Simulation summary

- monoclinic (P21/c) ZrO2 with Ge on 3.12% of the cation sites and Sn on 3.12% of the cation sites, stress-free, one quasi-random Zr30GeSnO64 cell: r2SCAN meta-GGA (remark: not checked against measurements) mean optical permittivity 4.81
- Zn-Te bond-breaking step in wet etching of ZnTe (modeled by the Zn(OH)(H2O)2-TeH cluster) by liquid water, 3 extra explicit H2O, pure water, hydrolysis reaction: ωB97M-V/C-PCM//B3LYP-D4 (remark: this method missed its lab check; the change with temperature is unreliable; the vibrations don't confirm a saddle; the metal has fewer neighbors than in many solids, so may react far more easily than its film; the metal may hold too few waters; ωB97M-V's barriers on metals are below measured ones) log10 of the Eyring rate per bond in s⁻¹ (80 °C, in pure water) 4.5, log10 of the Eyring rate per bond in s⁻¹ (160 °C, in pure water) 5.1
- single Ga adatom on Si(100)-(2×1):Cl (1 Cl per Si dimer atom): HSE06+D3(BJ)//r2SCAN+rVV10 (remark: the same calculation in r2SCAN+rVV10 missed its lab check on metal adatoms; D3's coefficients switch near this geometry; may depend on the cell and k-mesh) adsorption energy from the free atom (negative if bound) -1.831 eV
- Al2O3 on 4H-SiC(0001), Al atom (bonded to 2 O at 1.77 to 1.94 Å, 1 C at 1.98 Å and 1 Al at 2.62 Å; 1.5 Å from the defect's centre; 1.2 Å into the amorphous Al2O3 from the interface at the C face (000-1) of 4H-SiC) at an O vacancy (charge 0; 1.8 Å into the amorphous Al2O3 from the interface at the C face (000-1) of 4H-SiC) in a stack: r2SCAN ΔSCF on HSE06 geometries (remark: atoms' shifts narrowly missed their lab check; one small model of the interface; the frozen core made Al's shifts 12% off in test molecules) core-level Al 2p binding-energy shift (relative to the mean line inside the amorphous Al2O3 without the defect) -1.41 eV
- ordered Mg0.125Zn0.875Se [F-43m], P interstitial, ordered alloy, chemical potentials referenced to the elemental phases: HSE06 hybrid DFT (remark: a lower state may be missing; the guest may have taken a host atom's site; not checked against measurements) formation energy with Fermi level at valence band top (charge +3) 1.42 eV
- O vacancy near the Al2O3/As-terminated In0.5Ga0.5As(001) interface, 5.2 Å into the amorphous Al2O3 from interface 1, the upper As-terminated (001) face of In0.5Ga0.5As against Al2O3, at a site bonded to 3 Al, Fermi level at the VBM of In0.5Ga0.5As, against O2 molecules: r2SCAN meta-GGA (remark: one site in one model; not converged with the cell's size; a lower structure may be missing; not checked against measurements) formation energy (charge +2) 5.34 eV
- gaseous RuMe3, name: trimethylruthenium: binary-encounter-Bethe (BEB) theory on G0W0 levels//ωB97X-D3(BJ) (remark: not checked against measurements) peak total electron-impact ionization cross section 18.0 Å², electron energy at the peak of the ionization cross section 68 eV
- nickel disilicide [Fm-3m], N_i migration, at the top of the highest barrier on the 3D diffusion pathway, 2 Si and 2 Ni neighboring N: r2SCAN meta-GGA (remark: rough, from a coarse k-mesh) relaxation volume 12.0 Å³
- triniobium aluminide [Pm-3n], free-standing 0.46 nm diameter [110] nanowire, 7-atom Al2Nb5 repeat unit, axial transport at 300 K: RPBE on rescaled r2SCAN geometries (remark: not checked against measurements) ballistic conductance (Fermi level shifted by -0.2 eV) 1.23 G₀, ballistic conductance (Fermi level shifted by -0.1 eV) 0.847 G₀, ballistic conductance (Fermi level shifted by +0.1 eV) 0.633 G₀, ballistic conductance (Fermi level shifted by +0.2 eV) 0.741 G₀
- β-gallia, Ca incorporated on the Ga sublattice paired with Zn incorporated on the Ga sublattice, lowest-energy configuration for each charge state: r2SCAN meta-GGA (remark: the supercell may bias an open shell's anisotropy; not checked against measurements) lowest principal value of the elastic dipole (positive if it expands the crystal) (charge -1, Fermi level at the valence band top) 12.5 eV, middle principal value of the elastic dipole (positive if it expands the crystal) (charge -1, Fermi level at the valence band top) 17.7 eV, highest principal value of the elastic dipole (positive if it expands the crystal) (charge -1, Fermi level at the valence band top) 20.8 eV
- wurtzite ZnO [P63mc], N on O's site next to a vacancy of Zn, charge +1, C1 symmetry, local vibrational mode: the highest of 3, mainly a stretch of O-N: r2SCAN meta-GGA (remark: its lab check passed, but had no case like this; the defect's name may not fit its relaxed structure) harmonic wavenumber 1477 cm-1, harmonic wavenumber (¹⁵N in place of ¹⁴N at the defect's N) 1451 cm-1, harmonic wavenumber (¹⁸O in place of ¹⁶O at an O 1.24 Å from the defect's N) 1437 cm-1
- surface step TiI4* + SiCl3* → TiI3* + SiCl3I* at the Si-terminated (021) surface of C49-phase TiSi2 (axes a < c < b): harmonic transition-state theory on r2SCAN+rVV10//rev-vdW-DF2 (remark: the same calculation in rev-vdW-DF2 missed its lab check on barriers; the surface itself rearranges; the barrier may be too low, as DFT didn't follow the whole path) log10 of the forward rate constant in s⁻¹ (200 °C, per site at unit coverages) -4.8, log10 of the forward rate constant in s⁻¹ (300 °C, per site at unit coverages) -1.7, log10 of the forward rate constant in s⁻¹ (400 °C, per site at unit coverages) 0.5, log10 of the backward rate constant in s⁻¹ (300 °C, per site at unit coverages) 6.5
- amorphous InGaO_x (In/Ga = 1/2), Ga atom (bonded to 4 O; 2.88 Å from the defect) at an O vacancy holding one H (charge -1; as H on metal; the missing O was bonded to 3 Ga; nearest metals Ga at 1.6 Å, In at 2.2 Å, Ga at 2.3 Å, Ga at 2.9 Å and Ga at 3.4 Å): r2SCAN meta-GGA (remark: such values missed their lab check; a learned potential made the glass; metals trap two of the electrons, and in HSE06 such forms are almost never as stable as charge +1) quadrupole coupling C_Q of ⁷¹Ga 14.7 MHz, field-gradient asymmetry η 0.69
- gaseous OsO2Cl2, name: dichlorodioxoosmium: G0W0@ωB97X-D3(BJ)//ωB97X-D3(BJ) (remark: not checked against measurements) binding energy of occupied level 1 (counted from the highest, with levels of like energy grouped) 9.9 eV, binding energy of occupied level 2 (counted from the highest, with levels of like energy grouped) 11.9 eV, binding energy of occupied level 3 (counted from the highest, with levels of like energy grouped) 12.2 eV, binding energy of occupied level 4 (counted from the highest, with levels of like energy grouped) 12.6 eV, binding energy of occupied level 5 (counted from the highest, with levels of like energy grouped) 13.4 eV, binding energy of occupied level 6 (counted from the highest, with levels of like energy grouped) 13.5 eV
- clean Pd(111), ordered monolayer of the amine C6H7N (R-NH2 → RNH2*, R = phenyl), surface density 3.81 molecules per nm², 2 in each cell: BEEF-vdW on rev-vdW-DF2 geometries (remark: not checked against measurements; r2SCAN+rVV10's magnetism here may be an artefact) reaction energy per molecule (from the uncoated surface and the gas, negative if favourable) -0.63 eV, work function of the uncoated surface 5.47 eV
- amorphous InGaO_x (In/Ga = 1/5), Ga atom (bonded to 5 O; 2.95 Å from the defect) at an O vacancy holding two H (charge +2; as one H on metal and a hydroxyl; the missing O was bonded to 1 In and 2 Ga; nearest metals Ga at 1.8 Å, Ga at 1.9 Å, In at 2.5 Å, Ga at 3.2 Å and Ga at 3.6 Å): HSE06 on r2SCAN geometries (remark: such values missed their lab check; a learned potential made the glass) quadrupole coupling C_Q of ⁷¹Ga -5.5 MHz
- gaseous LaCp2Br, name: bromobis(cyclopentadienyl)lanthanum: binary-encounter-Bethe (BEB) theory on Hartree-Fock orbitals with an ωB97M-V threshold (remark: not checked against measurements) electron-impact ionization rate coefficient (Maxwellian electrons, kT = 2 eV) 1.4e-15 m³/s, electron-impact ionization rate coefficient (Maxwellian electrons, kT = 3 eV) 9.3e-15 m³/s, electron-impact ionization rate coefficient (Maxwellian electrons, kT = 5 eV) 5.1e-14 m³/s, electron-impact ionization rate coefficient (Maxwellian electrons, kT = 10 eV) 2.3e-13 m³/s
- bare TiN(100), surface Ti atom (bonded to H and 5 N; level with the adsorbate-free surface's top heavy atom) beside the adsorbed product of the step NH3 → NH2* + H* (NH3 dissociates at a bond to H), coverage 0.86 per nm²: r2SCAN ΔSCF on r2SCAN+rVV10 geometries (remark: its lab check passed, but had no case like this; the program warned about the relaxation's electronic state; the product may have lower forms) core-level Ti 2p3/2 binding-energy shift (relative to the substrate's own line) 0.25 eV, initial-state part of the Ti 2p3/2 shift (relative to the substrate's own line) 0.17 eV, final-state (screening) part of the Ti 2p3/2 shift (relative to the substrate's own line) 0.08 eV
- germanium [Fd-3m], In on Ge's site at the Lomer edge dislocation, Burgers vector 1/2⟨110⟩, line along ⟨110⟩, glide plane (001), core structure: 5/7 ring, one defect per 16.1 Å of line: dielectric-dependent r2SCAN hybrid on r2SCAN geometries (remark: the same calculation in r2SCAN missed its lab check in Si; an electronic state is unsure; the crystal between the cell's cores is strongly sheared) binding energy to the dislocation (positive if they attract, charge -1) 1.19 eV
- amorphous multicomponent oxide with In, Ga and Zn cations in a mole ratio of 1:3:2, O atom (bonded to 2 In and 1 Ga; 2.23 Å from the defect) at an O vacancy (charge +2; the missing O was bonded to 2 Ga; nearest metals Ga at 1.6 Å, Ga at 2.7 Å, Zn at 2.8 Å, Ga at 3.1 Å and In at 3.5 Å): r2SCAN meta-GGA (remark: such values missed their lab check; a learned potential made the glass; includes a lasting rearrangement of the glass) quadrupole coupling C_Q of ¹⁷O 5.12 MHz, field-gradient asymmetry η 0.68
- amorphous In-Ga-Zn oxide (In:Ga:Zn = 1:3:6), O atom (bonded to 1 Ga and 2 Zn; 3.65 Å from the defect) at interstitial H (charge -1; as a hydroxyl; nearest metals Zn at 2.3 Å, Zn at 2.5 Å, Ga at 2.6 Å, Ga at 2.6 Å and Zn at 2.7 Å): r2SCAN meta-GGA (remark: such values missed their lab check; a learned potential made the glass; it may ionize in a larger cell; metals trap two of the electrons, and in HSE06 such forms are almost never as stable as charge +1) quadrupole coupling C_Q of ¹⁷O 4.75 MHz, field-gradient asymmetry η 0.38
- Pt(001)/BaTiO3(001)/SrRuO3(001) capacitor, listed top to bottom, with SrO-ended SrRuO3 and tetragonal P4mm BaTiO3, in short circuit, 17 cation planes thick, ending in TiO2, cubic perovskite SrRuO3 and fcc Pt strained to fit the film, abrupt single-domain model, polarized away from the top interface, reached by spontaneous reversal from the opposite polarity, planes counted from the interface that the polarization points away from: r2SCAN+rVV10 (remark: not checked against measurements) out-of-plane polar cation-anion offset in cation plane 13 0.13 Å, out-of-plane polar cation-anion offset in cation plane 14 0.11 Å, out-of-plane polar cation-anion offset in cation plane 15 0.13 Å, out-of-plane polar cation-anion offset in cation plane 16 0.12 Å, out-of-plane polar cation-anion offset in cation plane 17 0.09 Å
- SiHCH2CHCH2 adsorbed on the (010) surface of NiSi with mixed Ni/Si termination (lattice parameters b < a < c): r2SCAN+rVV10//rev-vdW-DF2 (remark: the same calculation in rev-vdW-DF2 missed its lab check) formation energy (against CH4(g), SiH4(g) and H2(g)) 0.71 eV
- Al-site Mo at the [1-10] symmetric tilt Σ3 (111) grain boundary in CsCl-type IrAl, solute concentration at the boundary of 1 atom/0.62 nm²: r2SCAN meta-GGA (remark: not checked against measurements; the fracture surfaces are metastable) Rice-Wang change in the work of separation per solute atom (negative if embrittling) (solute at its most stable site on either fracture surface) 0.40 eV, change in the work of separation per area (solute at its most stable site on either fracture surface) 0.10 J/m², free-surface segregation energy from a substitutional site in bulk IrAl (negative if bound) (solute at its most stable site on either fracture surface) -1.98 eV